symmetric tilt grain boundary in hcp Hf with tilt axis [1-100] and grain boundary plane (22-45); r²SCAN + Landauer transport (remark: this method missed its lab check; may depend on the cell's size); RA product: 3.28 fΩ m²; average probability of electron reflection: 63.7 %; ballistic Landauer conductance per unit area: 0.1945 ×10¹⁵ S/m²
Σ15 (5-12)[11-2] symmetric tilt grain boundary in CsCl-type NiAl; LAK + Landauer transport (remark: the same calculation in r2SCAN missed its lab check on pure metals' clean boundaries); RA product: 0.572 fΩ m²; average probability of electron reflection: 36.6 %; ballistic Landauer conductance per unit area: 0.6406 ×10¹⁵ S/m²
the bcc Mo(110) / 3.5 O atoms per nm² / bcc W(110) junction, listed from the bottom up, strained by up to 0.3%, close-packed rows parallel; PBEsol with spin–orbit coupling + Landauer transport (remark: the same calculation in r2SCAN missed its lab check on sharp joins of pure metals; an idealized interface); RA product: 0.705 fΩ m²; average reflection probability R for electrons incident from the lower Mo side: 52.5 %; ⟨R⟩ for electrons impinging from the top W lead: 26.0 %; ballistic Landauer conductance per unit area: 0.5566 ×10¹⁵ S/m²
the CsCl-type IrAl(110) / 4 atomic planes of hcp Ru(0001) / CsCl-type IrAl(110) junction, listed from the bottom up, matched at 5:10:5 surface cells, strained by up to 3.2%, close-packed rows parallel; PBEsol with spin–orbit coupling + Landauer transport (remark: the same calculation in r2SCAN missed its lab check on sharp joins of pure metals; an idealized interface); RA product: 11.1 fΩ m²; average probability of electron reflection: 77.5 %; ballistic Landauer conductance per unit area: 0.07005 ×10¹⁵ S/m²
the Σ21 (4-21)[11-2] symmetric tilt grain boundary in rock-salt HfN; PBEsol + Landauer transport (remark: the same calculation in r2SCAN missed its lab check on pure metals' clean boundaries); RA product: 1.63 fΩ m²; average probability of electron reflection: 65.1 %; ballistic Landauer conductance per unit area: 0.3989 ×10¹⁵ S/m²
heterophase boundary joining fcc Cu(111) to B20-structured RhSi(001), from bottom to top, interface supercell of 15:4 surface cells, strain no more than 2.4%, close-packed rows 6° off those of the crystal before; LAK + Landauer transport (remark: the same calculation in r2SCAN missed its lab check on sharp joins of pure metals; an idealized interface; sensitive to the cell, as the crystal has few channels); RA product: 15.2 fΩ m²; average reflection probability R for electrons incident from the lower Cu side: 95.8 %; R̄ for electrons incident from the upper RhSi: 47.0 %; ballistic Landauer conductance per unit area: 0.04691 ×10¹⁵ S/m²
the asymmetric 27.8° grain boundary (2 -8 7)/(-10 4 1) (Σ13) in bcc W; PBEsol with spin–orbit coupling + Landauer transport (remark: the same calculation in r2SCAN missed its lab check); RA product: 1.63 fΩ m²; mean electron reflection probability for incidence from the (2 -8 7) grain: 54.9 %; mean electron reflection probability for incidence from the (-10 4 1) grain: 56.8 %; ballistic Landauer conductance per unit area: 0.3436 ×10¹⁵ S/m²
L12 Al3Sc(111) / 7 atomic planes of N-terminated rock-salt TiN(111) / L12 Al3Sc(111) junction, stack read upward, surface meshes matched 1:4:1 by count, imposed strain up to 2.3%, close-packed rows and the two electrodes each aligned; LAK + Landauer transport (remark: the same calculation in r2SCAN missed its lab check on sharp joins of pure metals; an idealized interface); RA product: 5.05 fΩ m²; average probability of electron reflection: 73.1 %; ballistic Landauer conductance per unit area: 0.1448 ×10¹⁵ S/m²
interface formed by joining the bcc molybdenum (110) and B20 CoSi (001) surfaces, from bottom to top, interface supercell of 8:3 surface cells, strain no more than 2.2%, close-packed rows 10° off those of the crystal before; PBEsol + Landauer transport (remark: the same calculation in r2SCAN missed its lab check on sharp joins of pure metals; an idealized interface; sensitive to the cell, as the crystal has few channels; its magnetic state is unsure); RA product: 20.2 fΩ m²; average reflection probability R for electrons incident from the lower Mo side: 97.0 %; R̄ for electrons incident from the upper CoSi: 50.2 %; ballistic Landauer conductance per unit area: 0.03647 ×10¹⁵ S/m²
face-centred cubic Al(111) / O / face-centred cubic Al(111) stack with O at 3.2 × 10¹⁴ cm⁻², from bottom to top, no twist between close-packed directions, aligned leads; r²SCAN + Landauer transport (remark: this method missed its lab check on sharp joins of pure metals; an idealized interface); RA product: 0.244 fΩ m²; average probability of electron reflection: 25.5 %; ballistic Landauer conductance per unit area: 1.044 ×10¹⁵ S/m²
twin boundary on the (012) plane of MnP-type NiSi; r²SCAN + Landauer transport (remark: this method missed its lab check on pure metals' clean boundaries); RA product: 1.67 fΩ m²; average probability of electron reflection: 47.2 %; ballistic Landauer conductance per unit area: 0.2823 ×10¹⁵ S/m²
the (32-53) twin boundary in hcp Zr; r²SCAN + Landauer transport (remark: this method missed its lab check; a lower structure may exist; may depend on the cell's size); RA product: 2.59 fΩ m²; average probability of electron reflection: 56.3 %; ballistic Landauer conductance per unit area: 0.2172 ×10¹⁵ S/m²